| crystal | symmetry | method | remark | total magnetic moment per atom [μ_B/atom] |
|---|---|---|---|---|
| orthorhombic As4Pd4Sr3 | #47 | DFT-r2SCAN | - | 0.00 |
| LN-type O3SnZn | - | DFT-r2SCAN | - | 0.00 |
| rhombohedral Ag2GeO6Te | #146 | DFT-r2SCAN | - | 0.00 |
| cubic F6NaTl3 | #225 | DFT-r2SCAN | - | 0.00 |
| rhombohedral LiMoN2 | #160 | DFT-r2SCAN | the magnetic order is undecided | 0.08 |
| tetragonal CdHg2MgTe4 | #121 | r2SCAN+rVV10 | - | 0.00 |
| hexagonal Be2Zr | #191 | DFT-r2SCAN | - | 0.00 |
| monoclinic O6ScV2 | #8 | r2SCAN+U | - | 0.00 |
| cubic SnTh | #225 | DFT-r2SCAN | - | 0.00 |
| Ti2CdC | P63/mmc | DFT-PBEsol | - | 0.00 |
| tapiolite FeO6Ta2 | - | DFT-r2SCAN | - | 0.00 |
| monoclinic SbSeTe | #12 | r2SCAN+rVV10 | - | 0.00 |